{"compound": "orthorhombic AlPtLa(001)", "space_group": "#62", "system": "7.8 Å film", "method": "GGA-PBEsol", "mean distance to the closest neighbouring atom [Å]": 2.647, "geometric slab thickness excluding atomic radii [Å]": 6.939, "separation of the closest pair of atoms [Å]": 2.535}
{"compound": "PbSb2O6-type manganese antimonate(11-20)", "system": "5.2 Å film", "method": "r²SCAN", "remark": "doubtful: the cell's symmetry or starting geometry may have kept it from a lower structure", "mean distance to the closest neighbouring atom [Å]": 1.901, "geometric slab thickness excluding atomic radii [Å]": 4.702, "separation of the closest pair of atoms [Å]": 1.772}